Computed values

According to DFT-r2SCAN, FeYbGe [C2/m, #12] has an enthalpy of formation of -0.3 eV/atom.

At the DFT-r2SCAN level, Li7RhO6 [R3] shows an enthalpy of formation of -1.7 eV/atom.